Simulation summary

Y2MnFeO6 (P2_1/c, monoclinic) by r2SCAN -> density 5.71 g/cm³, energy above competing phases 14 meV/atom, cohesive energy 6.23 eV/atom, states at Fermi level 0.04 per eV per atom
BeSiO3 (Aem2, orthorhombic) by PBEsol, quasi-harmonic to first order -> mean linear thermal expansion at 300 K by PBEsol 3.2 10⁻⁶/K, mean linear thermal expansion from 300 to 1000 K by PBEsol 5.6 10⁻⁶/K, mean Grüneisen parameter at 300 K by PBEsol 0.34, thermal expansion along a at 300 K by PBEsol 3.2 10⁻⁶/K, thermal expansion along b at 300 K by PBEsol 0.1 10⁻⁶/K, thermal expansion along c at 300 K by PBEsol 6.2 10⁻⁶/K
Na5VO4(SO4) (Pmn21) by DD-r²SCANH -> theoretical band gap 8.66 eV
MAX-phase V2GaN, NSP calculation by r2SCAN -> bulk modulus 185 GPa